DFT results

- hydroxyl-terminated wurtzite ZnO(0001) with bridging OH at a surface density of 5.6 nm⁻², Zn atom (in C2H5O3Zn; bonded to O, and to 2 O of the surface) of the adsorbed product of the step O-ZnEt* + O3 → O-Zn(OOOEt)* (earlier: ZnEt2 binds at O-H and loses Et as C2H6), θ = 0.92 nm⁻²: HSE06 ΔSCF on r2SCAN+rVV10 geometries (remark: not checked against measurements; the slab has an unscreened polarization field; the product may have lower forms) core-level Zn 2p3/2 binding-energy shift (relative to Zn bonded to 2 C in gaseous ZnEt2) -3.31 eV
- bare non-crystalline InGaZnO4, surface Zn atom (bonded to 3 O, and to C of the adsorbate; 1.7 Å below the adsorbate-free surface's top heavy atom) beside intact adsorbed Pt(MeCp)Me3, θ = 0.86 nm⁻²: HSE06 ΔSCF on r2SCAN+rVV10 geometries (remark: its lab check passed, but had no case like this; one small patch, and a learned potential made the glass) Zn 2p3/2 chemical shift referenced to the substrate's own Zn 2p3/2 line 0.24 eV